crystal, symmetry, functional, remark, formation energy referenced to the Pmmm phases of GeSiO₄ and SnSiO₄ [meV/atom]
SnGeSi₂O₈, No. 47, DFT (LDA), doubtful: it includes the strain energy of another functional's geometry, 12.44